DFT results

Calculations on an atomically thin sheet of PtS3SeTa in Pm (2 layers) with r²SCAN yield a mean density of states in a window of roughly ±0.2 eV centred on E_F of 0.589 states/eV per atom.
With PBEsol, we obtain for the (11-20) surface of YScAlN3 in P3m1 (9.5 Å film) (remark: doubtful: it includes the strain energy of another functional's geometry) a γ_surf of 2.2 J m-2.